Compound  System  Method  Remark  Result
•N=Si2 center near the Si3N4 interface with polar Al0.25Ga0.75N surfaces  3.3 Å into the amorphous Si3N4 from interface 1, the metal face, (0001), of Al0.25Ga0.75N against Si3N4, total charge 0, reaction: N• + H2 → N-H + H  LC-ωPBE  one path at one site in one model; not checked against measurements  forward reaction barrier 0.33 eV; backward barrier 1.03 eV; reaction energy -0.70 eV
amorphous SiO2 with 4.1 OH per nm²  reaction O-H* + HfCp2Cl2 → O-Hf(C5H5)2Cl* + HCl (HfCp2Cl2 = dichlorobis(cyclopentadienyl)hafnium) at a full inhibitor layer of (dimethylamino)trimethylsilane (bound by SiMe3(NMe2) + H* → SiC3H9* + C2H7N; 2.8 per nm²), 1.45 nm² cell, gas at 10 Pa  transition-state theory on ωB97M-V//r2SCAN+rVV10  not checked against measurements; a higher saddle may lie on the way; one patch of a glass that a learned potential made; the slab has a lower form; with estimated vibrations  base-10 logarithm of the per-site net rate in s⁻¹ at 150 °C, assuming no competing reactions -29.8; base-10 logarithm of the per-site net rate in s⁻¹ at 250 °C, assuming no competing reactions -24.7; base-10 logarithm of the per-site net rate in s⁻¹ at 350 °C, assuming no competing reactions -21.3
bare (001) surface of the monoclinic polymorph of HfO2  ordered monolayer of the phosphonic acid C4H11O3P (R-PO(OH)2 → RPO3H* + H*, R = butyl, H* on a surface anion)  rev-vdW-DF2  not checked against measurements; a small difference, which magnifies errors; at one density or more, includes a rearrangement of the surface; at one density or more, protons moved, so the layer isn't quite the equation's product  reaction energy per additional molecule as coverage goes from 2.53 to 3.79 nm⁻² (negative if favourable) -2.9 eV
the reaction Mo((CH3)3CN)2(N(CH3)2)2* → Mo((CH3)3CN)2(CH3NCH2)(N(CH3)2)* + H* on Mo(110)  -  harmonic transition-state theory on r2SCAN+rVV10//rev-vdW-DF2  the same calculation in rev-vdW-DF2 missed its lab check on barriers  log10(k1/s⁻¹), forward step, T = 200 °C 9.6; log10(k1/s⁻¹), forward step, T = 300 °C 10.2; log10(k1/s⁻¹), forward step, T = 400 °C 10.6; base-10 logarithm of the per-site reverse rate constant in s⁻¹ at 300 °C and unit coverages -0.1; log10 of the reaction probability per gas-surface collision at 300 °C 0.0